Simulation summary

r2SCAN+rVV10 gives Ca3AsP2 [No. 189] an As 4s orbital occupancy per atom of 1.7, an As 4s-band center vs. VBM (occupied states) of -10.52 eV, an As 4p orbital occupancy per atom of 4.5, an As 4p-band center vs. VBM (occupied states) of -2.39 eV, a P 3p orbital occupancy per atom of 4.5 and a P 3p-band center vs. VBM (occupied states) of -2.56 eV. r2SCAN+U gives MgMn3O(PO4)3 [No. 11] a Mn 3d orbital occupancy per atom of 4.9, a Mn 3d-band center vs. VBM (occupied states) of -3.39 eV, a P 3p orbital occupancy per atom of 1.0, a P 3p-band center vs. VBM (occupied states) of -5.55 eV, an O 2p orbital occupancy per atom of 5.1 and an O 2p-band center vs. VBM (occupied states) of -3.33 eV. r2SCAN+rVV10 gives La2YFeBi [No. 123] a La 5d orbital occupancy per atom of 2.5, a mean energy of the filled lanthanum 5d states measured from the Fermi level of -2.02 eV, a La 4f orbital occupancy per atom of 0.3, a mean energy of the filled lanthanum 4f states measured from the Fermi level of -1.25 eV, an Y 4d orbital occupancy per atom of 1.8 and a mean energy of the filled yttrium 4d states measured from the Fermi level of -1.96 eV. r2SCAN+rVV10 predicts that SbTe2Se6 [No. 12] has a Sb 5s orbital occupancy per atom of 1.8, a mean energy of the filled antimony 5s states measured from the Fermi level of -9.07 eV, a Sb 5p orbital occupancy per atom of 2.5, a Te 5s orbital occupancy per atom of 2.0, a mean energy of the filled tellurium 5s states measured from the Fermi level of -11.69 eV and a Te 5p orbital occupancy per atom of 3.2.